First-principles data

a-InGaZnO (In:Ga:Zn = 1:3:2), Zn atom (bonded to 4 O; 3.97 Å from the defect) at an O vacancy holding two H (charge +2; as one H on metal and a hydroxyl; the missing O was bonded to 1 Ga and 3 Zn; nearest metals Ga at 1.7 Å, Zn at 2.1 Å, Zn at 2.2 Å, Zn at 2.7 Å and Ga at 3.0 Å) by r²SCAN (remark: such values missed their lab check; a learned potential made the glass; includes a lasting rearrangement of the glass) → C_Q(⁶⁷Zn) -27.1 MHz, electric field gradient asymmetry parameter 0.46
C in Fd-3m, Cd on C's site, charge -2, no free-carrier scattering by HSE06 (partly with r2SCAN force constants) + T-matrix and Boltzmann transport (remark: the same calculation in r2SCAN missed its lab check on dopants that give free carriers; from a small supercell, whose images affect the defect strongly) → number density of defects degrading the 300 K lattice thermal conductivity by 10% 1.1e+18 per cm³, number density of defects degrading the 300 K lattice thermal conductivity by 50% 1.7e+19 per cm³